Simulation summary

Q: What does rev-vdW-DF2 give for GeBi2Te4 [R3m]?
A: The cell length a is 4.354 angstrom, the unit cell dimension c is 41.67 angstrom, the theoretical density is 7.290 g/cm3, the average distance from each atom to its closest neighbor is 3.041 angstrom and the mean interlayer spacing ⟨d⟩ is 13.89 angstrom.
Measurements on GeBi2Te4 (trigonal, R-3m) find a density of 7.512 g/cm³ (X-ray density).

Task: estimate the PBE0@PBE result for ordered Si0.5Ge0.5O2 (1 0 0) [Cmmm] (t_film = 12.3 Å).
Answer: calculated E_g (direct) 5.073 eV

Task: estimate the SevenNet-l3i5 (machine-learned potential) result for LiMg2Ag (1 1 0) [Fm-3m] (t_film = 9.4 Å).
Answer: surface energy 0.53 J/m²

Q: What does PBE+D3(BJ) give for a two-dimensional structure of SnPtSe4 [P2/m] (1-layer slab)?
A: The E_f is -0.26 eV per atom.

Q: What does optB86b-vdW give for the (100) surface of Ag3Cd [Pnnm] (10.0 Å film)?
A: The calculated band-gap energy is 0.00 eV.

Q: What does PBE0 give for a neutral antimony antisite on the bismuth site (site 3 of 3) in GeBi3SbTe7 [P3m1] (simulation box of 36 atoms)?
A: The calculated largest energy gap near the Fermi level is 1.150 eV and the calculated energy gap between occupied and unoccupied states is 1.150 eV.

Task: estimate the PBE0 result for ordered Cd0.5Zn0.5Se0.25Te0.75 [R3m].
Answer: calculated band-gap energy 1.91 eV

Q: What does DFT-r2SCAN give for carbon-site gallium in Ge5C [I-4m2] (1/5 substitution)?
A: The cell length a is 3.807 angstrom, the unit cell dimension c is 16.19 angstrom, the mean dopant-site bond length (CN = 4) is 2.519 angstrom and the lattice volume change on a per-atom basis is 3.593 %.

Q: What does PBE+D3(BJ) give for the (100) surface of Ga2AlAs2Sb [I-4m2] (6.3 Å film)?
A: The E_vac − E_CBM is 4.72 eV.

Q: What does r²SCAN+D3(BJ)-ATM give for a neutral interstitial hydrogen atom in Cs5RbCl6 [P-3m1] (simulation box of 36 atoms)?
A: The total magnetic moment per cell is 1 Bohr magnetons and the max. atomic spin moment m_s is 0.800 Bohr magnetons.

Task: estimate the PET-OMat-S (machine-learned potential) result for PtPdGe2 [Pmc21].
Answer: bulk modulus 132 GPa

Q: What does rev-vdW-DF2 give for sulfur-site bismuth (site 7 of 7) in ordered WS1.75Se0.25 [P3m1] (1/21 substitution)?
A: The substitutional energy is 3.01 eV.

Q: What does DFT-PBE give for the (100) surface of Au3In [Pmmn] (9.4 Å film) (remark: doubtful: it includes the strain energy of another functional's geometry)?
A: The surface energy is 0.48 J/m².

Task: estimate the r²SCAN+D3(BJ) result for a neutral Se vacancy (site 4 of 4) in MoWS2Se2 [P3m1] (36-atom cell).
Answer: average outward relaxation of the first-neighbor shell around the defect -0.032 angstrom and largest host-atom relaxation distance 0.046 angstrom

Task: estimate the DFT-HSE06 result for ordered Hg0.5Zn0.5S0.5Se0.5 (11-20) [P3m1] (t_film = 6.1 Å).
Answer: E_vac − E_CBM 3.82 eV

Q: What does PBE+D3(BJ) give for a two-dimensional structure of ordered Zr0.5Ti0.5Br [P3m1] (1-layer slab)?
A: The electronic DOS in a window of about ±0.2 eV centered on the Fermi energy is 0.599 states/eV per atom.

Q: What does DFT (LDA) give for ordered LiTa0.5Nb0.5O3 [Amm2] (remark: doubtful: it includes the strain energy of another functional's geometry)?
A: The E_f is -2.80 eV per atom.

Task: estimate the DFT (LDA) result for As substituting for Si in diamond cubic Si [Fd-3m] (1 in 54).
Answer: calculated largest energy gap near the Fermi level 0.366 eV and calculated energy gap between occupied and unoccupied states 0.000 eV
When undoped Si (diamond structure, Fd-3m) is measured, the band gap is 1.1 eV (0 K).

Task: estimate the RPBE result for Ti2NbN3 (0 1 0) [Immm] (t_film = 8.6 Å).
Answer: electronic DOS in a window of about ±0.2 eV centered on the Fermi energy 0.531 states/eV per atom

Task: estimate the PBE0@PBE result for the (110) surface of CsCl-type RbBr [Pm-3m] (17.3 Å film).
Answer: calculated band-gap energy 5.63 eV
Experimentally, bulk RbBr (NaCl structure, Fm-3m) has a band gap of 7.2 eV.

Task: estimate the DFT-PBE result for phosphorus-site sulfur (site 2 of 5) in a sheet of Ge5SiAsP5 (10% S-doped) (remark: doubtful).
Answer: WF 4.16 eV

Q: What does DFT-PBE give for ordered Sn0.25Ge0.75 [Pmn21] (remark: doubtful)?
A: The electronic DOS in a window of about ±0.2 eV centered on the Fermi energy is 0.049 states/eV per atom.

Task: estimate the DFT-PBE result for InB2P3 [R3].
Answer: cell length a 6.101 angstrom and unit cell dimension c 18.04 angstrom

Task: estimate the r²SCAN+SOC result for a neutral vacancy on the nitrogen sublattice (next to 3 Mo and 3 Ta) in WMo2TaN4 [P-6m2] (simulation box of 32 atoms).
Answer: electronic DOS in a window of about ±0.4 eV centered on the Fermi energy 0.364 states/eV per atom

Q: What does DFT (LDA) give for the (10-10) surface of Pb2CdS2Se [P-3m1] (7.1 Å film)?
A: The calculated band-gap energy is 1.03 eV.

Q: What does DFT-PBE give for ordered PdTe1.75S0.25 [R3] (remark: doubtful: the cell and its end members may not have kept one structure)?
A: The enthalpy of mixing ΔH_mix from the Pa-3 end members PdTe2 and PdS2 is 30.12 meV per atom.

Task: estimate the DFT-PBEsol result for rock-salt barium monosulfide (1 1 0) (t_film = 11.2 Å).
Answer: average distance from each atom to its closest neighbor 3.069 angstrom, distance between the top and bottom atomic planes of the slab 8.735 angstrom and closest atom–atom distance 3.037 angstrom

Q: What does DFT-PBE give for the (100) surface of Co3NiCu2 [C2/m] (6.2 Å film)?
A: The WF is 4.98 eV.

Q: What does SevenNet-0 (machine-learned potential) give for elemental ruthenium (1 1 1) [Fm-3m] (t_film = 6.5 Å)?
A: The surface energy is 2.65 J/m².

Task: estimate the HSE06@PBE result for nitrogen-site phosphorus in w-aluminium nitride (1/18 substitution).
Answer: calculated largest energy gap near the Fermi level 4.173 eV and calculated energy gap between occupied and unoccupied states 4.173 eV
When undoped AlN (wurtzite, P63mc) is measured, the band gap is 6.2 eV (298 K).

Task: estimate the DFT-r2SCAN result for the (11-20) surface of HfNbCrN3 [P3m1] (6.3 Å film) (remark: doubtful: it includes the strain energy of another functional's geometry).
Answer: surface energy 2.49 J/m²

Task: estimate the DFT-PBE result for the (0001) surface of Pt2Si3 [P63/mmc] (6.1 Å film).
Answer: surface energy 1.15 J/m²